Computed values

YPt2Pd (P4/mmm); PET-OMat-S (machine-learned potential); isotropic shear modulus μ (Hill approximation): 63.38 GPa; E_Hill: 166.9 GPa; elastic stiffness constant C11: 206.9 GPa; elastic stiffness constant C12: 122.2 GPa; elastic stiffness constant C13: 122.9 GPa; elastic stiffness constant C33: 218.2 GPa
InB3As2SbP (Pm); GGA-PBEsol; formation energy from the elements: 0.30 eV/atom
BaSr7Sn16 (Pm); r²SCAN; average volume per atom: 34.0 Å³ per atom
In3Al2AsSb4 (R3m), external pressure of 4.5 GPa; GGA-PBEsol; average volume per atom: 28.8 Å³ per atom
CsYRuH6 (F-43m); GGA-PBEsol (remark: doubtful); average electron effective mass: 1.55 m_0
SnCdHg3S5 (R3m); BLYP; formation energy from the elements: -0.36 eV/atom
SrMgPt2Sn (I-4m2); GGA-PBEsol; average volume per atom: 21.8 Å³ per atom
1T-VS2 (P-3m1); HSE06+D3(BJ); average volume per atom: 16.5 Å³ per atom
Ba2SCl2 (P-3m1); HSE06+D3; lowest zone-center optical phonon frequency (negative if imaginary): 62.70 cm-1
PtRh3 (Pm-3m); HSE; average volume per atom: 13.9 Å³ per atom
monoclinic scheelite VBiO4; GW (G0W0 from PBEsol); calculated direct gap Eg,dir: 3.706 eV
Cu2HfP2 (P-3m1), external pressure of 8 GPa; r²SCAN; lowest zone-center optical phonon frequency (negative if imaginary): 123.8 cm-1